Calculated properties

Zr₃Te₂ (I4/mmm) by DFT (r2SCAN) → magnetic moment per atom 0.00 Bohr magnetons per atom